Computed values

RPBE predicts that volume diffusion of Cl in fcc Rh (remark: the same calculation in r2SCAN missed its lab check) has an activation enthalpy of diffusion, including any defect formation enthalpy of 2.60 eV.